{"compound": "Sn4CdZn3Ba4", "space_group": "Imm2", "method": "DFT-r2SCAN", "remark": "doubtful: the cell and its end members may not have kept one structure", "enthalpy of mixing ΔH_mix from the P63/mmc end members BaZnSn and BaCdSn [meV atom⁻¹]": 5.808}